{"compound": "yttrium tin arsenide (Y2SnAs)", "space_group": "Cmcm", "method": "r2SCAN+rVV10", "unscreened plasma energy of free electrons [eV]": 2.79, "least unscreened plasma energy over polarisations [eV]": 2.19, "lowest plasmon [eV]": 15.12, "sunlight absorbed by an opaque piece [%]": 59, "daylight through a 10 nm film [%]": 35, "width of hyperbolic range [eV]": 0.00}
{"compound": "BaBiS2F", "space_group": "P4/nmm", "method": "r2SCAN+rVV10", "gap slope with pressure [meV/GPa]": -20.5, "theoretical gap slope with log volume [eV]": 1.13, "theoretical least direct gap slope with log volume [eV]": 0.95, "hydrostatic bulk modulus [GPa]": 55.2}
{"compound": "C3H10Cu2N14", "space_group": "P-1", "method": "r2SCAN+rVV10", "formation energy [eV/atom]": 0.16}
{"compound": "Sr10O(PO4)6", "space_group": "P3", "method": "r2SCAN meta-GGA", "mean Bader charge (Sr) [e]": 1.67, "mean Bader charge (P) [e]": 3.86, "mean Bader charge (O) [e]": -1.59}
{"compound": "SrPt2Ge2", "space_group": "P4/nmm", "method": "r2SCAN meta-GGA", "theoretical band gap with spin-orbit coupling [eV]": 0.00}
{"compound": "potassium lithium copper fluoride (KLi3Cu4F12)", "space_group": "C2/m", "method": "r2SCAN meta-GGA", "electron density of states mass [m_e]": 9.7, "effective density of conduction states at 300 K [per cm³]": 7.5e+20, "distance to the next conduction band of its spin [eV]": 0.03, "hole mass [m_e]": 4.0, "hole density of states mass [m_e]": 3.9, "effective density of valence states at 300 K [per cm³]": 1.9e+20}
{"compound": "CaAg(SeO4)2", "space_group": "C2/m", "method": "r2SCAN meta-GGA", "energy above hull [meV/atom]": 34, "cohesive energy [eV/atom]": 3.85, "density [g/cm³]": 4.06}
{"compound": "lanthanum gold arsenide (LaAuAs)", "space_group": "Cm", "method": "r2SCAN meta-GGA", "volume [Å³/atom]": 24.3}
{"compound": "intermetallic La2Pd3InAl4", "space_group": "P-4m2", "method": "r2SCAN meta-GGA", "permittivity at 633 nm (ε1)": -2.5, "permittivity at 633 nm (ε2)": 15}
{"compound": "intermetallic YAg2Zn3", "space_group": "P6/mmm", "method": "r2SCAN meta-GGA", "remark": "metallic, and in good metals electrons carry most of the heat", "bulk over shear modulus": 2.22, "longitudinal sound speed [km/s]": 4.43, "transverse sound speed [km/s]": 2.35, "mean sound speed [km/s]": 2.63, "Debye temperature [K]": 299, "minimum lattice thermal conductivity [W/(m K)]": 0.74}
{"compound": "Ni3P2S8", "space_group": "P-3m1", "method": "r2SCAN+rVV10", "shear modulus [GPa]": 12.7, "Young's modulus [GPa]": 32.1, "Poisson ratio": 0.27, "density [g/cm³]": 3.04, "hydrostatic bulk modulus [GPa]": 23.1, "universal anisotropy index": 1.1}
{"compound": "tin tantalum sulfide (SnTaS2)", "space_group": "P63/mmc", "method": "r2SCAN meta-GGA", "interband ε2 (3 eV)": 9.3, "interband ε2 (5 eV)": 9.2}
{"compound": "KBi3O4Br2", "space_group": "Amm2", "method": "r2SCAN meta-GGA", "hole mass (along b) [m_e]": 1.1, "hole mass (along c) [m_e]": 2.7, "hole mass (along a) [m_e]": 25}
{"compound": "intermetallic Mg2Pd6Cu", "space_group": "P42/mnm", "method": "r2SCAN meta-GGA", "nearest neighbours (Pd–Cu) [Å]": 2.57, "nearest neighbours (Mg–Pd) [Å]": 2.66}
{"compound": "KCuPO4·H2O", "space_group": "P21/c", "method": "r2SCAN+U", "net magnetic moment [μB/atom]": 0.00}
{"compound": "Ra2NpO2(PO4)2", "space_group": "C2/m", "method": "r2SCAN+U", "field gradient Vzz (Ra) [×10²¹ V/m²]": 12.4, "field gradient's asymmetry (Ra)": 0.34, "field gradient Vzz (P) [×10²¹ V/m²]": -2.93, "field gradient's asymmetry (P)": 0.84}
{"compound": "iron gallium germanide (Fe6GaGe)", "space_group": "P4/mmm", "method": "r2SCAN meta-GGA", "mean Bader charge (Fe) [e]": 0.07, "mean Bader charge (Ga) [e]": -0.04, "mean Bader charge (Ge) [e]": -0.38}
{"compound": "intermetallic CaMgIn", "space_group": "P63/mmc", "method": "r2SCAN meta-GGA", "field gradient Vzz (Ca) [×10²¹ V/m²]": -0.30, "field gradient's asymmetry (Ca)": 0.00, "quadrupole coupling size (Ca) [MHz]": 0.293, "highest NQR line (Ca) [MHz]": 0.063, "field gradient Vzz (Mg) [×10²¹ V/m²]": 1.87, "field gradient's asymmetry (Mg)": 0.00}
{"compound": "intermetallic LaCo13", "space_group": "Fm-3c", "method": "r2SCAN meta-GGA", "unscreened plasma energy of free electrons [eV]": 3.32, "plasmonic quality −ε1/ε2 at 633 nm": 0.19, "sunlight absorbed by an opaque piece [%]": 35, "daylight through a 10 nm film [%]": 20, "mean interband ε2 from 800 to 2500 nm": 51}
{"compound": "zirconium cobalt gallium boride (Zr2Co5GaB2)", "space_group": "P4/mbm", "method": "r2SCAN meta-GGA", "net magnetic moment [μB/atom]": 0.00}
{"compound": "intermetallic Y2RhIrGa2", "space_group": "Pmc21", "method": "r2SCAN meta-GGA", "absorption of a small sphere in water (400 to 700 nm) [μm²/μm³]": 15, "absorption of a small sphere in water (700 to 1350 nm) [μm²/μm³]": 6.0}
{"compound": "DyPtGe2", "space_group": "Immm", "method": "r2SCAN meta-GGA", "unscreened plasma energy of free electrons [eV]": 3.49, "least unscreened plasma energy over polarisations [eV]": 2.47, "lowest plasmon [eV]": 16.74, "sunlight absorbed by an opaque piece [%]": 49, "daylight through a 10 nm film [%]": 25, "width of hyperbolic range [eV]": 0.00}
{"compound": "ErS2", "space_group": "P4/nmm", "method": "r2SCAN meta-GGA", "mean Bader basin volume (Er) [Å³]": 13.9, "mean Bader basin volume (S) [Å³]": 21.7}
{"compound": "intermetallic TaRhCu", "space_group": "Imm2", "method": "r2SCAN meta-GGA", "permittivity at 633 nm (ε1)": 9.5, "permittivity at 633 nm (ε2)": 19}